Q: What does DFT-r2SCAN give for KZrTe2 (potassium zirconium telluride) [R3m]?
A: The D(E) averaged from about 0.2 eV below to about 0.2 eV above EF is 0.590 states/eV per atom, the ⟨vF⟩ is 3.818 10⁵ m/s, the Hill-averaged shear modulus GH is 21.24 GPa, the modulus of elasticity (Hill average) is 53.53 GPa, the C11 is 63.08 GPa and the C12 is 21.93 GPa.

Task: estimate the DFT-PBEsol result for the Cu-Al compound Cu4Al [P2_13] ((001)-plane biaxial strain: +3%, cell clamped out of plane).
Answer: mean biaxial stress (tension positive) 8.006 GPa

In experiments on unstrained Cu2ZnSiS4 (wurtz-stannite, Pmn21), the smallest direct gap is 3.39 eV (single crystal, E perpendicular to c, extrapolated to 0 K, piezoreflectance).
Task: estimate the revTPSS result for stannite Cu2ZnSiS4 ((110) plane strained biaxially by -0.8%).
Answer: calculated smallest direct gap 1.382 eV

Task: estimate the PET-OMAD-S (machine-learned potential) result for Sc5SiS4 [I4/m].
Answer: lowest ω_opt(Γ) (< 0 if imaginary) 136.2 cm⁻¹

Q: What does DFT-PBEsol give for KMn3O6 (potassium manganese oxide) [C2/m]?
A: The largest local spin magnetic moment μ_spin is 2.515 μB.

Q: What does GFN1-xTB (tight binding) give for ordered Si0.5Ge0.5 [Pnnm]?
A: The bulk modulus B0 is 76 GPa.

Q: What does PET-OMat-S (machine-learned potential) give for ZrMn2Pd9 [P4/mmm] (+1.2% uniaxial strain along [100])?
A: The V/N is 15.6 Å^3/atom.

Q: What does PET-OMAD-S (machine-learned potential) give for SnZnSeTe [Cc]?
A: The bulk modulus B0 is 33 GPa.

Q: What does SevenNet-l3i5 (machine-learned potential) give for CuAu-ordered InGaP2 [P-4m2]?
A: The Hill-averaged shear modulus GH is 37.84 GPa, the modulus of elasticity (Hill average) is 94.45 GPa, the C11 is 116.8 GPa, the C12 is 27.04 GPa, the C13 is 43.08 GPa and the C33 is 102.5 GPa.

Task: estimate the SevenNet-0 (machine-learned potential) result for BaNiSe2O8 [R-3] (remark: without LO-TO splitting).
Answer: highest phonon wavenumber at q = 0 (without LO–TO splitting) 865 cm⁻¹

Task: estimate the PBEsol+DMFT result for the Mn-Co-Fe compound MnCoFe2 [P4/mmm].
Answer: largest persistent d-electron local moment in the paramagnet 1.765 μB and largest unscreened (instantaneous) d-shell local moment 2.532 μB

Q: What does MS-B86bl give for ordered ScTe0.75Se0.25 [Cmmm] (42% unlike-species pairs, Imma ordering)?
A: The D(E) averaged from about 0.4 eV below to about 0.4 eV above EF is 0.598 states/eV per atom.

Q: What does MS1 give for the Ti-Pd-Ag compound TiPd2Ag4 [C2/m] (P = 20 GPa)?
A: The D(E) averaged from about 0.2 eV below to about 0.2 eV above EF is 0.417 states/eV per atom.

Task: estimate the PET-OMAD-S+D3(BJ) (machine-learned potential) result for C6H7NO3 [P2_1/m].
Answer: lowest ω_opt(Γ) (< 0 if imaginary) 39.31 cm⁻¹

Q: What does DFT-PBEsol give for the Ti-Mn-Co-Ga compound TiMnCoGa [F-43m]?
A: The a-axis length is 5.780 Å, the D_calc is 7.963 g/cm^3, the nearest-neighbor distance averaged over all atoms is 2.503 Å, the minimum distance from Mn to its nearest neighbors is 2.503 Å and the distance from manganese to the furthest atom in its first coordination sphere is 2.503 Å.

Task: estimate the DFT-r2SCAN result for MgVO3 (magnesium vanadium oxide) [R-3] (antiferromagnetic order between adjacent (10-10) planes).
Answer: D_calc 4.104 g/cm^3 and nearest-neighbor distance averaged over all atoms 1.876 Å